| crystal | space group | case | lab value | method | result |
|---|---|---|---|---|---|
| Heusler MnCo₂Si | Fm3̄m | - | ordered moment = 0.75 μB (Heusler, for Co), ordered moment = 3.6 μB (L21, for Mn) | vdW-DF3-opt2 | μ_spin(Co) 1.07 μB; μ_spin(Mn) 2.87 μB |
| Ti2Ga | P63/mmc | - | - | PBEsol | magnetic moment 0.00 μB/atom |
| GdAs | Fm-3m | on the r2SCAN+rVV10 structure | - | HISS | calculated E_g 0.00 eV |
| CaC2 | I4/mmm | - | a = 3.88, c = 6.38 Å (C11) | optB86b-vdW | a 3.835 angstrom; unit-cell edge length c 6.367 angstrom |
| huanzalaite (magnesium tungstate) | - | - | band gap = 4.06 eV (wolframite, direct, optical absorption) | r2SCAN+rVV10, corrected for spin-orbit coupling | calculated lowest direct bandgap 3.87 eV |
| perovskite KMgF3 | Pm-3m | - | bulk modulus = 75.6 GPa (perovskite, single crystal, 298 K, adiabatic, ultrasonic pulse) | SCAN | bulk modulus B_0 83 GPa |
| α-potassium nitrate | - | - | - | B3LYP | high-frequency relative permittivity 1.98 |
| Ag₃Ba₄Ge₂₀ | Pm3̄n | - | Debye temperature = 231 K (type-I clathrate, diffraction, powder XRD ADPs) | LDA | longitudinal acoustic velocity (v_L) 4.00 km/s; transverse sound speed c_T 2.02 km/s; θ_D 238 K |